isolated neutral Y–Bi diatomic system, lowest electronic state found by scalar-relativistic r2SCAN → E(next) − E(lowest) for the electron configurations found at R = 2.4 Å 0.62 eV, E(next) − E(lowest) for the electron configurations found at R = 2.6 Å 0.39 eV
GaAs (space group F-43m), Lomer edge dislocation, Burgers vector 1/2⟨110⟩, line along ⟨110⟩, glide plane (001), core structure: 5/7 ring, dipole array with cores 20 Å apart by dielectric-dependent r2SCAN hybrid on r2SCAN geometries (remark: the same calculation in HSE06 missed its lab check; the crystal between the cell's cores is strongly sheared) → E_HOMO − E_VBM(bulk) over both dislocation cores, with bulk E_g = 1.37 eV 0.28 eV, E_LUMO − E_VBM(bulk), lowest over both cores (bulk E_g = 1.37 eV) 0.69 eV
amorphous-phase InGaZnO4, O atom (bonded to 3 In; 2.67 Å from the defect) at an O vacancy holding one H (charge -1; as H on metal; the missing O was bonded to 3 In and 1 Ga; nearest metals In at 2.1 Å, In at 2.3 Å, Ga at 2.4 Å, In at 2.6 Å and Ga at 3.7 Å) by DFT (r2SCAN) (remark: such values missed their lab check; a learned potential made the glass; metals trap two of the electrons, and in HSE06 such forms are almost never as stable as charge +1) → oxygen-17 quadrupolar coupling C_Q 6.07 MHz, electric-field-gradient (EFG) asymmetry η 0.30
MgF2(110), reaction Mg(CO)* + CO(g) → Mg(CO)2* at a top Mg atom (originally bonded to 5 F), 1.58 nm² cell by r2SCAN+rVV10 (remark: not checked against measurements; a state may be metastable) → energy change on ligand uptake 1.62 eV
the reaction AlI2* → AlI* + I* on Al-terminated Al3Ta(110) by optB88-vdW//rev-vdW-DF2 (remark: this method puts whole depositions too far uphill; the surface itself rearranges) → reaction energy for separately adsorbed reactants and products 0.34 eV
adsorbate-free Si(001)-(2x1), band of the Ge-H stretch of GeH bonded to three Si (one mode per cell) at the reacting site after the step AsH3(g) → AsH2* + H* (at neighbouring atoms of two dimers in one row (bare Ge and bare Ge)), 2.4 nm² cell by DFT-PBEsol (remark: the product may have lower forms) → harmonic frequency ω 2027 cm⁻¹
alpha-quartz silica, P(Si)-F(O) associate, charge +1, spin 1/2, about C1 symmetry, nucleus: O with 2 Si at 1.61 to 1.62 Å, 3.32 Å from the atom with the most spin by hybrid DFT (HSE06) (remark: this charge is never the stable one) → principal component of A(¹⁷O) with the smallest absolute value -1.82 MHz, ¹⁷O principal hyperfine coupling constant (middle by magnitude) -1.87 MHz, ¹⁷O A-tensor eigenvalue of largest magnitude -5.09 MHz, core correction A_1c to the ¹⁷O Fermi-contact hyperfine coupling 0.59 MHz
the reaction AlHBr2* → AlHBr* + Br* on W(110) by harmonic transition-state theory on rev-vdW-DF2 (remark: this method missed its lab check on barriers; the saddle is mainly another motion than the bond's breaking) → log10(k_1/s⁻¹), forward step, T = 200 °C 11.7, log10(k_1/s⁻¹), forward step, T = 300 °C 11.8, log10(k_1/s⁻¹), forward step, T = 400 °C 11.8, log10 of the backward rate constant in site⁻¹ s⁻¹ at 300 °C and unit coverages 6.3, common logarithm of the reaction probability per molecule striking the surface from the gas at 300 °C 0.0
beta-Ga2O3 (010) (clean surface), surface O atom (bonded to H and 2 Ga; 0.2 Å below the adsorbate-free surface's top heavy atom) beside reacted acetylacetone (enol) (split into C5H7O2 (on Ga) and H (on O)), coverage 0.73 per nm² by PBEsol ΔSCF on r2SCAN+rVV10 geometries (remark: its lab check passed, but had no case like this; the surface is metastable, as it has a lower form; other products may be lower) → O 1s binding energy (referenced to the vacuum level of the adsorbate-free surface, calibrated to one measured line) 537.97 eV, O 1s chemical shift referenced to the substrate's own O 1s line 1.55 eV
missing oxygen atom in amorphous Ga-Zn oxide with an Ga-to-Zn atomic ratio of 1:1 by hybrid DFT (HSE06) (remark: a learned potential made the glass; probably too shallow; leaves out levels buried in the valence band) → standard deviation among sites of the filled Kohn-Sham defect level, charge state 0 0.34 eV
heavily O-doped GaN (P6₃mc) at a doping level of 6.1×10²⁰ cm⁻³ (1.39% of N replaced), periodic array of neutral dopants, at the undoped r2SCAN lattice, no spin-orbit coupling by DFT (r2SCAN) (remark: the same calculation in HSE06 missed its lab check) → computed change in E_g on adding as many electrons to the undoped host in jellium -0.012 eV, shift of the absorption edge to higher energy in the dopant-free host with the same number of extra electrons in jellium 1.079 eV, optical effective mass for the same electron doping modelled by a uniform neutralising background instead of dopants 0.370 m0, intraband plasma frequency of the pure host at equal electron doping with a homogeneous neutralizing background 1.51 eV
AlCl adsorbed on the Ru (0001) facet by detailed balance with unit sticking on optB88-vdW//rev-vdW-DF2 (remark: the same calculation in rev-vdW-DF2 missed its lab check on binding energies) → log10 of the desorption rate constant in s⁻¹ at 200 °C -15.6, log10 of the desorption rate constant in s⁻¹ at 300 °C -10.2, log10 of the desorption rate constant in s⁻¹ at 400 °C -6.5
clean (111) facet of bixbyite-structured In2O3, surface O atom (bonded to H and 3 In; 0.1 Å above the adsorbate-free surface's top heavy atom) beside reacted EtSH (split into C2H5S (on In) and H (on O)), coverage 0.56 per nm² by PBEsol ΔSCF on r2SCAN+rVV10 geometries (remark: its lab check passed, but had no case like this; other products may be lower) → O 1s binding energy (referenced to the vacuum level of the adsorbate-free surface, calibrated to one measured line) 537.00 eV, O 1s chemical shift referenced to the substrate's own O 1s line 1.90 eV
F_O in amorphous In-Zn oxide (In:Zn = 1:5), at an O site originally bonded to Zn at 2.00 Å, Zn at 2.11 Å, In at 2.15 Å, In at 2.21 Å by HSE06 (relaxed in HSE06) (remark: a learned potential made the glass; not checked against measurements; one site in one model) → E_CBM - E(+/−) -0.77 eV
P42/nmc-phase Hf0.5Zr0.5O2 whose cation sites are 3.12% Ba and whose O sites are 1.56% vacant, the vacancies compensating the dopant, clamped to the polar phase's (111) plane at -1% biaxial strain, in its own lowest orientation, one quasi-random Zr16Hf15BaO63 cell by DFT (r2SCAN) (remark: not checked against measurements; the tetragonal cell is distorted, and is tetragonal only on average) → average ion-clamped dielectric constant ε_∞ 4.87
O vacancy near the interface of SiO2 on the polar faces of 4H-SiC, 4.0 Å into the amorphous SiO2 from interface 1, the Si face, (0001), of 4H-SiC against SiO2, at a site bonded to 2 Si by hybrid DFT (HSE06) (remark: one site in one model; a nearby site is lower; a lower state of another sort isn't counted; this method missed its lab check) → effective correlation energy U_eff at charge state +1 -0.04 eV
a-In-Zn-O (cation ratio In:Zn = 5:1), Zn atom (neighbours O at 1.92, 1.93 and 1.95 Å; nearest metal In at 2.92 Å; 2.06 Å from the defect) at an O vacancy (charge +1; the missing O was bonded to 1 In and 2 Zn; nearest metals In at 1.7 Å, Zn at 2.1 Å, Zn at 2.7 Å, In at 3.6 Å and In at 3.6 Å) by HSE06 on r2SCAN geometries (remark: not checked against measurements; a learned potential made the glass; the isotropic part lacks core polarization; this form is never the stable one in HSE06) → ⁶⁷Zn isotropic hyperfine parameter A_iso 39.9 MHz, principal ⁶⁷Zn HFCC (smallest in magnitude) 31.5 MHz, principal ⁶⁷Zn HFCC (middle in magnitude) 34.7 MHz, ⁶⁷Zn hyperfine principal value (largest in magnitude) 53.3 MHz
gas-phase reaction HfCl3(OCH2CF3) → HfCl3 + OCH2CF3 by CCSD(T)//PBE0-D3(BJ) (remark: not checked against measurements) → bond dissociation enthalpy at 298 K 526.5 kJ mol⁻¹
gas-phase reaction SiMe3(hfac) → SiMe3 + hfac, hfac: hexafluoroacetylacetonato by ωB97M(2)//PBE0-D3(BJ) (remark: not checked against measurements) → bond dissociation enthalpy at 298 K 452.2 kJ mol⁻¹
polar orthorhombic Hf0.5Zr0.5O2 (space group 29) with a cation-site Ti fraction of 6.25%, (001) film at +1% biaxial strain, one quasi-random Hf15Zr15Ti2O64 cell, single domain, axis 1 the long one and 3 along the polarization as counted from fluorite by r2SCAN+rVV10 (remark: not checked against measurements) → stiffness matrix element C44 85 GPa, stiffness matrix element C55 71 GPa, stiffness matrix element C66 115 GPa
isolated neutral P–Hg diatomic system, lowest electronic state found, head-on collision, by centre-of-mass energy by scalar-relativistic MP2 (remark: not checked against measurements) → minimum approach distance at an energy of 1000 eV 0.594 Å
bare Mo(110), O atom (bonded to C, and to 2 Mo of the surface; one of 2 alike) of intact adsorbed W(CO)6, coverage 0.89 per nm² by r2SCAN on r2SCAN+rVV10 geometries (remark: partly dissociated, with a bond stretched by over 18%) → ground-state Bader charge of O -1.13 e, O Bader charge (core-hole state, incl. hole charge) -0.76 e, change in adsorbate Bader electron population from the ground state to the core-hole state (overestimates electron transfer) 0.81
removal of NH2 from gaseous BCl2(NH2) to leave BCl2 by r2SCAN-D4//ωB97X-D3(BJ) (remark: not checked against measurements) → bond strength (BDE, 0 K) 5.45 eV
W adatom on free-standing 1H-MoS2 monolayer with a MoS_3 vacancy cut from the upper face, one Mo removed with three of its S neighbours, at the transition state for passing through by r2SCAN+rVV10 → sheet deformation energy 2.45 eV
wurtzite AlN with Zn on 16.7% of the cation sites and Zr on 16.7% of the cation sites, (0001) film at -2% biaxial strain, one quasi-random Al32Zn8Zr8N48 cell, single domain by DFT-PBEsol (remark: not checked against measurements) → piezoelectric coefficient e33 1.69 C/m2, piezoelectric coefficient e31 -0.78 C/m2, piezoelectric coefficient e15 -0.51 C/m2, effective e31 of a clamped film -1.52 C/m2
gas-phase reaction PdCl2(PMe3)2 → PdCl2(PMe3) + PMe3 by ωB97M(2)//PBE0-D3(BJ) (remark: not checked against measurements) → bond dissociation enthalpy at 298 K 180.2 kJ mol⁻¹
homogeneous gas reaction NbF5 + SiCl2 → Nb(SiCl2F)F4 (bond insertion) by collision theory for hard spheres 5 Å across (remark: not checked against measurements; no saddle was found, and the real rate may be far lower; may be far slower at low pressure) → decadic logarithm of an upper limit on the reaction rate constant in cm³ per molecule per second at 100 °C in the high-pressure limit -9.6, decadic logarithm of an upper limit on the reaction rate constant in cm³ per molecule per second at 200 °C in the high-pressure limit -9.5, decadic logarithm of an upper limit on the reaction rate constant in cm³ per molecule per second at 300 °C in the high-pressure limit -9.5, decadic logarithm of an upper limit on the reaction rate constant in cm³ per molecule per second at 400 °C in the high-pressure limit -9.4
parallel bilayer of H-MoTe2 midway between AbA BcB and AbA CaC stacking, under a vertical pressure of 4 GPa, sites lettered from the bottom, anions in capitals by HSE06-D3(BJ) on r2SCAN+rVV10 geometries (remark: not checked against measurements; sensitive to the layer spacing, which this method didn't relax) → relative stacking enthalpy (AbA BcB set to zero) 85.14 meV per unit cell
a 3-layer stack of MoS2 in AbA CaC AbA stacking, sites lettered from the bottom, anions in capitals by optB86b-vdW (remark: not checked against measurements) → out-of-plane distance between the interfacial atomic planes of layers 1 and 2 from the bottom 3.040 Å, out-of-plane distance between the interfacial atomic planes of layers 2 and 3 from the bottom 3.040 Å
rutile polymorph of TiO2, (110) film strained 50% of the way to the lattice of WO2, space group Imma, the ideal rutile cell's axes a ≤ b by DFT-PBEsol (remark: the same calculation in r2SCAN+rVV10 missed its lab check; r2SCAN+rVV10 missed a lab check of how strain shifts anatase's soft mode; undoped rutile TiO2 comes out much too soft) → soft phonon frequency for polarization along a 122 cm⁻¹, frequency of the b-polarised soft phonon 122 cm⁻¹, soft-mode wavenumber along c 112 cm⁻¹, soft-mode fraction of the ionic dielectric constant along a 0.15, soft-mode dielectric strength normalised to the sum over all polar phonons (E ∥ b) 0.15, soft-mode fraction of the ionic dielectric tensor component ε_ion,cc 0.23
water attack on cluster-modeled SiGe (Si(OH)3-GeH3) with Si-Ge bond rupture in aqueous solution, 3 further explicit waters, in pure water, associative path by LC-ωPBE-D3(BJ)/SMD//B3LYP-D4 (remark: this method missed its lab check; the change with temperature is unreliable; ωB97M-V's barriers for Ge and SiGe are far above those from measured etch rates) → per-bond log10 TST rate (rate in s⁻¹) in water alone at T = 80 °C -2.6, per-bond log10 TST rate (rate in s⁻¹) in water alone at T = 160 °C -1.4
cobalt (0001) surface with a quarter of its top-layer atoms replaced by palladium by RPBE (remark: the added element's arrangement is assumed) → E_vac − E_F 4.76 eV